First-principles data

formula, symmetry, system, functional, result
tetragonal KNbO3 (potassium metaniobate), P4mm, (211) surface plane, r²SCAN, surface energy per unit area 0.9 J/m2
tetragonal Bi2NiLa4, I-42d, -, GGA-PBEsol, mean atomic volume 30 Å^3/atom
monoclinic Pd6B, C2, -, r²SCAN, bulk modulus K 175 GPa
orthorhombic TiAl2Ac2BaO9, Cmmm, -, r²SCAN, net magnetic moment μ 0.0 Bohr magnetons per atom
Bi2MgO4, P4/ncc, no spin, HSE, ΔEf -1.5 eV per atom
KLiCa2Mg2Mn2V2(PO4)6, P1, "neutral Mn vacancy, Mn-rich", r2SCAN+U, formation energy E_f 0.7 eV
triclinic V4Ag11O16, P1, -, r2SCAN+U, net magnetic moment μ 0.0 Bohr magnetons per atom
monoclinic Sc5YN6, C2/m, -, r²SCAN, ΔEf -2.1 eV per atom